First-principles data

With DFT-r2SCAN, we obtain for ordered Ba1.5Sr1.5Ga2 (Amm2) a crystal density of 4.27 g/cm^3.
Calculations on ScFe4Ru (F-43m) with DFT-r2SCAN yield an interband ε_2 at 3 eV of 17 and an interband ε_2 at 5 eV of 9.4.